Calculated properties

LDA gives AgHSe in Aem2, #39 a hole mass (harmonic mean over directions) of 0.345 m_e, a shear modulus (Hill average) of 5.68 GPa, a Young's modulus (Hill average) of 15.64 GPa and a Poisson's ratio (Hill average) of 0.377.